Simulation summary

GaAs, Ga-site Be paired with As-site S, charge 0, atom: S with 1 Be at 2.29 Å and 3 Ga at 2.47 Å, part of the defect by HSE06 ΔSCF on r2SCAN geometries (remark: such values missed their lab check, which had only other elements; one k-point can split like atoms by about 0.3 eV) → S 2p binding energy minus that of sulfur substituting for arsenic in charge state +1 -0.29 eV